Computed values

Q: What does rev-vdW-DF2 give for a cluster of 6 Re atoms on α-cristobalite SiO2(101) terminated by 2.4 OSi(CH3)3 and 2.4 OH groups per square nanometer (lowest-lying isomer found, unreacted with the support) (remark: the same calculation in r2SCAN+rVV10 missed its lab check; an atom lies within the surface; may include a change of the surface itself; includes the cost of raising sunken adatoms to the surface; rests on an intact structure that is metastable against reacting with the surface)?
A: The −E_form per atom of the adsorbed cluster, relative to isolated adatoms (positive = stable) is 4.43 eV and the adatom detachment energy (one atom, final state an isolated adatom) is 7.06 eV.

Q: What does rev-vdW-DF2 give for a 4-atom Re nanocluster on β-Si3N4(10-10) whose surface holds 4.5 NH2 and 4.5 NH per nm² (lowest-lying isomer found, unreacted with the support) (remark: the same calculation in r2SCAN+rVV10 missed its lab check; may include a change of the surface itself; rests on an intact structure that is metastable against reacting with the surface)?
A: The −E_form per atom of the adsorbed cluster, relative to isolated adatoms (positive = stable) is 3.90 eV, the per-atom energy with the bulk metal as zero is 3.60 eV, the E_b/n relative to isolated gas-phase atoms (positive = bound) is 4.49 eV and the energy required to break up into separate 2- and 2-atom clusters on the surface is 5.65 eV.

Q: What does RPBE give for Au_6 cluster on the clean RuAl(110) surface (lowest-lying isomer found, unreacted with the support) (remark: the same calculation in r2SCAN+rVV10 missed its lab check; a larger cell may hold a lower, longer shape)?
A: The −E_form per atom of the adsorbed cluster, relative to isolated adatoms (positive = stable) is 0.06 eV, the adatom detachment energy (one atom, final state an isolated adatom) is 0.03 eV, the per-atom energy with the bulk metal as zero is -0.29 eV, the E_b/n relative to isolated gas-phase atoms (positive = bound) is 2.74 eV, the energy required to break up into separate 4- and 2-atom clusters on the surface is 0.01 eV and the energy required to break up into separate 3- and 3-atom clusters on the surface is -0.03 eV.

Task: estimate the GGA-PBEsol result for a 3-atom Mg cluster on clean beta-phase Mo2N(001) (lowest-lying isomer found, unreacted with the support) (remark: the same calculation in r2SCAN+rVV10 missed its lab check).
Answer: −E_form per atom of the adsorbed cluster, relative to isolated adatoms (positive = stable) 0.22 eV, adatom detachment energy (one atom, final state an isolated adatom) 0.41 eV, per-atom energy with the bulk metal as zero -0.34 eV and E_b/n relative to isolated gas-phase atoms (positive = bound) 2.06 eV

Q: What does rev-vdW-DF2 give for a 2-atom Ta cluster on hydroxylated monoclinic HfO2(-111), with 2.3 terminal OH and 2.3 bridging OH per nm² (putative ground state, reactive adsorption included) (remark: the same calculation in r2SCAN+rVV10 missed its lab check; may include a change of the surface itself; it reacts with the surface, and a lower structure may well be missing)?
A: The −E_form per atom of the adsorbed cluster, relative to isolated adatoms (positive = stable) is 1.17 eV.